Simulation summary

MgGa2SiN4 [I-42m] by hybrid DFT (HSE06) -> net magnetization 0.0 μ_B/atom
AsSe2 [P-3m1] by r²SCAN+rVV10 -> net magnetization 0.0 μ_B/atom
MgBe2Se3 [Cc] by hybrid DFT (HSE06) -> net magnetization 0.0 μ_B/atom
SrY2Si3O10 [P-1] by r²SCAN+rVV10 -> net magnetization 0.0 μ_B/atom
MgHfF6 [Fm-3m] by DFT (r2SCAN) -> net magnetization 0.0 μ_B/atom
RbTbO2 [R-3m] by r²SCANh (remark: 4f moments left out) -> net magnetization 0.0 μ_B/atom
Mg6SiO8 [Fm-3m] by r²SCANh -> net magnetization 0.0 μ_B/atom
Cu(ClO3)2 [P2_1] by r²SCAN+U (remark: the magnetic order is undecided) -> net magnetization 0.1 μ_B/atom
Ca2BN [Pnma] by DFT (r2SCAN) -> net magnetization 0.0 μ_B/atom
LaSm2Co [Pnma] by DFT (r2SCAN) (remark: 4f moments left out) -> net magnetization 0.1 μ_B/atom
La6Mg23P [Fm-3m] by DFT (r2SCAN) -> net magnetization 0.0 μ_B/atom
Y2CS [R-3m] by r²SCAN+rVV10 -> net magnetization 0.0 μ_B/atom
Pd3Bi2S2 [C2/m] by r²SCAN+rVV10 -> net magnetization 0.0 μ_B/atom
Pr2SiO4(CN2) [P-1] by DFT (r2SCAN) (remark: 4f moments left out) -> net magnetization 0.0 μ_B/atom
Rb2U3O8(TeO3)2 [P-1] by r²SCAN+rVV10 -> net magnetization 0.0 μ_B/atom
Tm6CoBi2 [P-62m] by DFT (r2SCAN) (remark: 4f moments left out) -> net magnetization 0.3 μ_B/atom
Mo3S3Br [R-3] by r²SCAN+rVV10 -> net magnetization 0.0 μ_B/atom
Mo2As2O9 [Pbcn] by r²SCANh -> net magnetization 0.0 μ_B/atom
RhAuBi4 [C2/m] by r²SCAN+rVV10 -> net magnetization 0.0 μ_B/atom
InAl3Sb4 [P-43m] by r²SCAN+rVV10 -> net magnetization 0.0 μ_B/atom
RbCuTe3 [P-1] by hybrid DFT (HSE06) -> net magnetization 0.0 μ_B/atom
Sr2IrGa [Amm2] by DFT (r2SCAN) -> net magnetization 0.0 μ_B/atom
Hg2SnSiP4 [I-4] by hybrid DFT (HSE06) -> net magnetization 0.0 μ_B/atom
SrCa5O6 [C2/m] by DFT (r2SCAN) -> net magnetization 0.0 μ_B/atom
Mn3OF5 [C2/m] by DFT (r2SCAN) -> net magnetization 0.0 μ_B/atom
BaCu2S2 [I4/mmm] by DFT (r2SCAN) -> net magnetization 0.0 μ_B/atom
Y3IrAl3Ge2 [P-62m] by DFT (r2SCAN) -> net magnetization 0.0 μ_B/atom
Cu2GaO2(BO3) [P2_1/c] by r²SCANh -> net magnetization 0.0 μ_B/atom
K2NaInF6 [Fm-3m] by DFT (r2SCAN) -> net magnetization 0.0 μ_B/atom
Pd(HF2)F4 [C2/c] by DFT (r2SCAN) (remark: the magnetic order is undecided) -> net magnetization 0.0 μ_B/atom
Fe5Co [Cmmm] by DFT (r2SCAN) -> net magnetization 2.5 μ_B/atom
SnGe2O6 [C2/c] by hybrid DFT (HSE06) -> net magnetization 0.0 μ_B/atom